Simulation summary

[GGA-PBEsol] LaMnSi3 (I4mm): C33 = 185.2 GPa, C44 = 62.68 GPa, Poisson's ratio (Voigt–Reuss–Hill average) = 0.270, vL (polycrystal) = 6.016 km/s, vt (polycrystal) = 3.376 km/s, Debye temperature ΘD from the average sound velocity = 434.8 K